According to r2SCAN molecular dynamics, the recoil ejection of Cl from the surface of rearranged form of bare monoclinic HfO2(001), then modified (O replaced by 2 Cl: 0.9 per nm²) (kick along the outward normal to the Cl atom, which has 1 Cl-Hf bond to the surface and is outermost, 1.06 nm² cell at 0 K, one trajectory after a recoil of 6.837 eV) (remark: the fragment may still share charge with the slab where its flight was stopped) has a net potential-energy increase ΔE_p after 8.82 fs of 0.74 eV, a net potential-energy increase ΔE_p after 18.62 fs of 1.92 eV, a net potential-energy increase ΔE_p after 27.73 fs of 2.80 eV, a net potential-energy increase ΔE_p after 39.95 fs of 3.61 eV, a net potential-energy increase ΔE_p after 53.72 fs of 4.23 eV and a net potential-energy increase ΔE_p after 69.08 fs of 4.70 eV.
At the r2SCAN molecular dynamics level, one impact of a neutral 25 eV Ar atom on α-quartz SiO₂(0001) with 9.7 geminal silanols per nm² after substituting F for 6.3 OH per nm² (incident along the normal, aimed at a point 0.1 Å from the highest Si atom, on a line that passes 1.10 Å from F 0.1 Å above the top and 1.50 Å from O 0.4 Å below the top, slab at 0 K, depths below the host's highest atom, negative above it) (remark: the total energy wasn't well conserved; one trajectory, not a mean) shows a net potential-energy increase ΔE_p after 511.8 fs of 4.70 eV.
According to r2SCAN molecular dynamics, the recoil ejection of AlF from the surface of clean Al(111) surface after addition of 7.3 F/nm² (single trajectory, recoil energy 9.413 eV, whole AlF group kicked along the outward surface normal, 3 Al–F bonds to the surface, group's Al atom 1.58 Å below the topmost atom, 0.83 nm² cell, 0 K) has a net potential-energy increase ΔE_p after 129.48 fs of 7.13 eV.
According to r2SCAN molecular dynamics, one impact of a neutral 25 eV Ne atom on bare Si(100), with buckled dimers (p(2×2)) (incident along the normal, aimed at a point 0.1 Å from the highest Si atom, on a line that passes 0.10 Å from Si at the top and 1.82 Å from Si 1.4 Å below the top, slab at 0 K, depths below the host's highest atom, negative above it) (remark: one trajectory, not a mean) has a net potential-energy increase ΔE_p after 52.3 fs of 9.21 eV, a net potential-energy increase ΔE_p after 93.6 fs of 16.39 eV and a net potential-energy increase ΔE_p after 513.4 fs of 9.96 eV.